Calculated properties

compound, symmetry, case, theory, result
Nb11Mo, Cmmm, -, r²SCAN, DOS near EF (about ±0.4 eV) 1.292 states/eV per atom
trigonal Zr6CuTe2, P31m, -, r²SCAN, DOS near EF (about ±0.4 eV) 0.609 states/eV per atom
tetragonal PrBi2O4I, P4/mmm, -, PBEsol, DOS near EF (about ±0.4 eV) 0.748 states/eV per atom; near-EF spin polarization 94.77 %; largest local magnetic moment (spin contribution) 1.794 μ_B
tetragonal W2Rh3Zn, P4/mmm, "Zn_Rh× (next to 4 Rh, 4 W and 4 Zn), 24-atom cell", HSE06, DOS near EF (about ±0.4 eV) 0.373 states/eV per atom
trigonal TiMoSiC3, P3m1, -, HSE06, DOS near EF (about ±0.4 eV) 0.167 states/eV per atom
hexagonal TiIr3, P63/mmc, "vanadium substituting for Ti, 1 in 6", HSE12s, DOS near EF (about ±0.4 eV) 0.512 states/eV per atom
Sc3VRu4, P4/mmm, -, mBEEF, DOS near EF (about ±0.4 eV) 0.509 states/eV per atom
rhombohedral Y8As3PS4, R-3m, "As_S× (site 2 of 2), 32-atom cell", PBEsol, DOS near EF (about ±0.4 eV) 0.295 states/eV per atom
YAg7Al5, C2, -, HSE06, DOS near EF (about ±0.4 eV) 0.246 states/eV per atom
orthorhombic Ba2NiPtGe6, Amm2, -, OFR2, DOS near EF (about ±0.4 eV) 0.364 states/eV per atom
Sc5N4, R-3m, -, HSE06, DOS near EF (about ±0.4 eV) 0.300 states/eV per atom
orthorhombic TiIrSi, Pnma, "W_Ti, 1 in 8", PBEsol, DOS near EF (about ±0.4 eV) 0.584 states/eV per atom
orthorhombic Mg2FeO4, Fddd, "O_i×, 28-atom cell", r²SCAN, DOS near EF (about ±0.4 eV) 0.319 states/eV per atom; near-EF spin polarization 99.77 %; net spin magnetisation per cell 16 μ_B; largest local magnetic moment (spin contribution) 3.491 μ_B
hexagonal LaRh6Ge3As, P-6m2, "Ga_Ge, 1 in 9", PBEsol, DOS near EF (about ±0.4 eV) 0.397 states/eV per atom
monoclinic Y3Ag3Ga8, C2/m, -, HSE06, DOS near EF (about ±0.4 eV) 0.230 states/eV per atom
orthorhombic Ba2AuSn3, Fmmm, -, HSE06, DOS near EF (about ±0.4 eV) 0.266 states/eV per atom